DFT results

Sr₂BN₂F [Pnma] by DFT-r2SCAN → bandgap pressure coefficient α_P 52.9 meV/GPa, computed volume deformation potential of the band gap a_V -3.84 eV, computed volume deformation potential of the minimum direct band gap -3.84 eV, bulk modulus B 72.6 GPa
Sr3Sc2(SeO3)6 [R-3c] by DFT-r2SCAN → bandgap pressure coefficient α_P -21.2 meV/GPa, computed volume deformation potential of the band gap a_V 0.95 eV, computed volume deformation potential of the minimum direct band gap 0.62 eV, bulk modulus B 44.9 GPa
Na₂Mo₃Te₃O₁₆ [C2] by DFT-r2SCAN → bandgap pressure coefficient α_P -92.9 meV/GPa, computed volume deformation potential of the band gap a_V 3.25 eV, computed volume deformation potential of the minimum direct band gap 2.76 eV, bulk modulus B 34.9 GPa
LiSnF₅ [C2/c] by DFT-r2SCAN → bandgap pressure coefficient α_P -40.4 meV/GPa, computed volume deformation potential of the band gap a_V 0.50 eV, computed volume deformation potential of the minimum direct band gap 0.50 eV, bulk modulus B 12.3 GPa
GaAlO₃ [R32] by DFT-r2SCAN → bandgap pressure coefficient α_P 47.1 meV/GPa, computed volume deformation potential of the band gap a_V -11.6 eV, computed volume deformation potential of the minimum direct band gap -12.1 eV, bulk modulus B 246 GPa
Cu2SO4 [C2/c] by DFT-r2SCAN → bandgap pressure coefficient α_P -91.3 meV/GPa, computed volume deformation potential of the band gap a_V 2.45 eV, computed volume deformation potential of the minimum direct band gap 2.48 eV, bulk modulus B 26.8 GPa
BaAu₂GeS₄ [I222] by r2SCAN+rVV10 → bandgap pressure coefficient α_P -132 meV/GPa, computed volume deformation potential of the band gap a_V 4.73 eV, computed volume deformation potential of the minimum direct band gap 5.29 eV, bulk modulus B 35.8 GPa
TiGe₂F₈ [C2/m] by r2SCAN+U+rVV10 → bandgap pressure coefficient α_P -98.9 meV/GPa, computed volume deformation potential of the band gap a_V 2.51 eV, computed volume deformation potential of the minimum direct band gap 2.77 eV, bulk modulus B 25.4 GPa